Computed values

## scandium niobate (ScNbO₄) (No. 15)
optPBE-vdW results
shear modulus (VRH average): 53.33 GPa
polycrystalline Young's modulus (Hill): 143.4 GPa
Voigt-Reuss-Hill Poisson ratio ν_VRH: 0.344
longitudinal sound speed in the polycrystalline material: 6.738 km s⁻¹
transverse elastic wave velocity in the polycrystal: 3.285 km s⁻¹

## TaMoRuPt (No. 47)
PET-OMAD-S (machine-learned potential) results
shear modulus (VRH average): 134.0 GPa
polycrystalline Young's modulus (Hill): 347.8 GPa
Voigt-Reuss-Hill Poisson ratio ν_VRH: 0.298
longitudinal sound speed in the polycrystalline material: 5.429 km s⁻¹
transverse elastic wave velocity in the polycrystal: 2.913 km s⁻¹
Debye temperature derived from elastic moduli: 392.1 K

## CdSm2Y (P4mm)
PET-OMat-S (machine-learned potential) results
shear modulus (VRH average): 22.54 GPa
polycrystalline Young's modulus (Hill): 56.93 GPa
elastic stiffness c11: 64.18 GPa
elastic stiffness c12: 24.78 GPa
elastic stiffness c13: 32.23 GPa
elastic stiffness c33: 53.74 GPa

## TaMoPt₂ (No. 47)
MACE-MPA-0 (machine-learned potential) results
shear modulus (VRH average): 118.4 GPa
polycrystalline Young's modulus (Hill): 309.4 GPa
Voigt-Reuss-Hill Poisson ratio ν_VRH: 0.306
longitudinal sound speed in the polycrystalline material: 4.931 km s⁻¹
transverse elastic wave velocity in the polycrystal: 2.605 km s⁻¹
Debye temperature derived from elastic moduli: 345.0 K

## ordered GaTe₀.₅S₀.₅ (No. 160)
PET-OMat-S+D3(BJ) (machine-learned potential) results
shear modulus (VRH average): 16.02 GPa
polycrystalline Young's modulus (Hill): 40.48 GPa
elastic stiffness c11: 80.92 GPa
elastic stiffness c12: 21.60 GPa
elastic stiffness c13: 9.67 GPa
elastic stiffness c33: 36.09 GPa

## HgSbP (R3m)
GGA-PBEsol results
shear modulus (VRH average): 8.45 GPa
polycrystalline Young's modulus (Hill): 22.91 GPa
elastic stiffness c11: 59.03 GPa
elastic stiffness c12: 30.56 GPa
elastic stiffness c13: 18.61 GPa
elastic stiffness c33: 22.47 GPa

## YAgSe2 (P3m1)
PET-MAD-S 1.6+D3(BJ) (machine-learned potential) results
shear modulus (VRH average): 13.05 GPa
polycrystalline Young's modulus (Hill): 36.39 GPa
elastic stiffness c11: 90.74 GPa
elastic stiffness c12: 41.78 GPa
elastic stiffness c13: 41.95 GPa
elastic stiffness c33: 82.43 GPa

## HgTlAlSeTe3 (P1)
PET-OMAD-S (machine-learned potential) results
shear modulus (VRH average): 14.20 GPa
polycrystalline Young's modulus (Hill): 36.22 GPa
Voigt-Reuss-Hill Poisson ratio ν_VRH: 0.275
longitudinal sound speed in the polycrystalline material: 2.607 km s⁻¹
transverse elastic wave velocity in the polycrystal: 1.453 km s⁻¹
Debye temperature derived from elastic moduli: 152.5 K

## Au₂GeSSe₂ (No. 44)
PET-MAD-S 1.6 (machine-learned potential) results
shear modulus (VRH average): 10.32 GPa
polycrystalline Young's modulus (Hill): 28.84 GPa
Voigt-Reuss-Hill Poisson ratio ν_VRH: 0.398
longitudinal sound speed in the polycrystalline material: 2.827 km s⁻¹
transverse elastic wave velocity in the polycrystal: 1.166 km s⁻¹
Debye temperature derived from elastic moduli: 136.3 K

## Ac4N2S3 (C2/m)
GGA-PBEsol results
shear modulus (VRH average): 27.85 GPa
polycrystalline Young's modulus (Hill): 71.61 GPa
Voigt-Reuss-Hill Poisson ratio ν_VRH: 0.286
longitudinal sound speed in the polycrystalline material: 3.639 km s⁻¹
transverse elastic wave velocity in the polycrystal: 1.993 km s⁻¹

## Cd₃Zn₂SeS₃Te (No. 8)
SevenNet-l3i5 (machine-learned potential) results
shear modulus (VRH average): 17.48 GPa
polycrystalline Young's modulus (Hill): 47.14 GPa
maximum zone-centre vibrational frequency of the computational cell: 284.5 cm⁻¹
excess enthalpy over a mechanical mixture of Imm2 Cd₃Zn₂Se₄Te and Imm2 Cd₃Zn₂S₄Te: 0.088 meV/atom
Voigt-Reuss-Hill Poisson ratio ν_VRH: 0.348
longitudinal sound speed in the polycrystalline material: 3.910 km s⁻¹

## WMoIrPt (No. 47)
PET-OMAD-S (machine-learned potential) results
shear modulus (VRH average): 177.7 GPa
polycrystalline Young's modulus (Hill): 447.3 GPa
Voigt-Reuss-Hill Poisson ratio ν_VRH: 0.258
longitudinal sound speed in the polycrystalline material: 5.397 km s⁻¹
transverse elastic wave velocity in the polycrystal: 3.081 km s⁻¹
Debye temperature derived from elastic moduli: 415.2 K

## Ir₂CuZn₅ (No. 139)
MACE-MPA-0 (machine-learned potential) results
shear modulus (VRH average): 57.86 GPa
polycrystalline Young's modulus (Hill): 154.8 GPa
elastic stiffness c11: 245.9 GPa
elastic stiffness c12: 90.56 GPa
elastic stiffness c13: 140.6 GPa
elastic stiffness c33: 194.8 GPa

## Y₂PtAu (No. 123)
GGA-PBEsol results
shear modulus (VRH average): 37.29 GPa
polycrystalline Young's modulus (Hill): 100.3 GPa
elastic stiffness c11: 159.8 GPa
elastic stiffness c12: 81.42 GPa
elastic stiffness c13: 84.82 GPa
elastic stiffness c33: 147.4 GPa

## HfNi₅Al₄ (No. 123)
MACE-MPA-0 (machine-learned potential) results
shear modulus (VRH average): 66.28 GPa
polycrystalline Young's modulus (Hill): 175.0 GPa
elastic stiffness c11: 203.8 GPa
elastic stiffness c12: 139.2 GPa
elastic stiffness c13: 135.7 GPa
elastic stiffness c33: 232.7 GPa

## MgCo₂In (No. 225)
SevenNet-l3i5 (machine-learned potential) results
shear modulus (VRH average): 28.16 GPa
polycrystalline Young's modulus (Hill): 78.17 GPa
elastic stiffness c11: 133.5 GPa
elastic stiffness c12: 107.4 GPa
elastic stiffness c44: 46.76 GPa
Voigt-Reuss-Hill Poisson ratio ν_VRH: 0.388

## ordered Sc₀.₅Al₀.₅N (No. 164)
GGA-PBEsol results
shear modulus (VRH average): 168.4 GPa
polycrystalline Young's modulus (Hill): 406.6 GPa
elastic stiffness c11: 466.5 GPa
elastic stiffness c12: 129.2 GPa
elastic stiffness c13: 90.27 GPa

## RbAgZnSe₂ (No. 67)
GGA-PBEsol results
shear modulus (VRH average): 6.39 GPa
polycrystalline Young's modulus (Hill): 17.38 GPa
Voigt-Reuss-Hill Poisson ratio ν_VRH: 0.360
longitudinal sound speed in the polycrystalline material: 2.384 km s⁻¹
transverse elastic wave velocity in the polycrystal: 1.115 km s⁻¹
Debye temperature derived from elastic moduli: 124.7 K

## Ti₂PtRhCu₂Al₂ (No. 115)
GGA-PBEsol results
shear modulus (VRH average): 46.90 GPa
polycrystalline Young's modulus (Hill): 129.4 GPa
elastic stiffness c11: 276.2 GPa
elastic stiffness c12: 93.44 GPa
elastic stiffness c13: 168.2 GPa
elastic stiffness c33: 203.2 GPa

## In₄NPAs₂ (No. 38)
PET-MAD-S 1.6 (machine-learned potential) results
shear modulus (VRH average): 28.85 GPa
polycrystalline Young's modulus (Hill): 76.06 GPa
Voigt-Reuss-Hill Poisson ratio ν_VRH: 0.318
Vickers hardness (empirical model): 4.357 GPa
longitudinal sound speed in the polycrystalline material: 4.380 km s⁻¹
transverse elastic wave velocity in the polycrystal: 2.262 km s⁻¹

## SrCaMgAsP (No. 36)
PET-OMat-S+D3(BJ) (machine-learned potential) results
shear modulus (VRH average): 34.04 GPa
polycrystalline Young's modulus (Hill): 82.44 GPa
maximum zone-centre vibrational frequency of the computational cell: 313.3 cm⁻¹
excess enthalpy over a mechanical mixture of Cmc21 SrCaMgP₂ and Cmc21 SrCaMgAs₂: 0.059 meV/atom
Voigt-Reuss-Hill Poisson ratio ν_VRH: 0.211
longitudinal sound speed in the polycrystalline material: 5.168 km s⁻¹

## Ag₄Au₄Ge (No. 139)
MACE-MPA-0 (machine-learned potential) results
shear modulus (VRH average): 17.58 GPa
polycrystalline Young's modulus (Hill): 49.65 GPa
elastic stiffness c11: 134.2 GPa
elastic stiffness c12: 67.20 GPa
elastic stiffness c13: 84.33 GPa
elastic stiffness c33: 109.4 GPa

## YAgS₂ (No. 12)
PET-OMAD-S (machine-learned potential) results
shear modulus (VRH average): 19.44 GPa
polycrystalline Young's modulus (Hill): 52.05 GPa
Voigt-Reuss-Hill Poisson ratio ν_VRH: 0.339
longitudinal sound speed in the polycrystalline material: 4.058 km s⁻¹
transverse elastic wave velocity in the polycrystal: 2.004 km s⁻¹
Debye temperature derived from elastic moduli: 237.7 K

## Ga₃P₂As (No. 44)
r²SCAN results
shear modulus (VRH average): 53.84 GPa
polycrystalline Young's modulus (Hill): 133.0 GPa
Voigt-Reuss-Hill Poisson ratio ν_VRH: 0.235
Vickers hardness (empirical model): 8.130 GPa
longitudinal sound speed in the polycrystalline material: 5.839 km s⁻¹